Simulation summary

| formula | space group | system | method | remark | highest zone-center phonon [cm-1] |
|---|---|---|---|---|---|
| AgPbN | P6$_3$mc | - | PET-OMat-S (machine-learned potential) | without LO-TO splitting | 388 |
| ZrSe2 | - | sheet | LDA | without LO-TO splitting | 259 |